First-principles data

Crystal, Symmetry, Theory, Bulk modulus [GPa]
tetragonal ordered Ga0.75Al0.25P, "I-42m, No. 121", r2SCAN meta-GGA, 89
orthorhombic ordered Ba0.6Ca0.4, "Cmcm, No. 63", r2SCAN meta-GGA, 11
tetragonal Ta-Mn-Ni compound TaMn2Ni9, "P4/mmm, No. 123", r2SCAN meta-GGA, 202
cubic Ru-Rh-Zn-Sn compound RuRhZnSn, "F-43m, No. 216", r2SCAN meta-GGA, 200